crystal	symmetry	system	theory	energy to exchange two nearby atoms [eV]
As2 Ca1 Ga2	R-3m, no. 166	Ca–Ga antisite pair, charge: 0	r2SCAN	2.53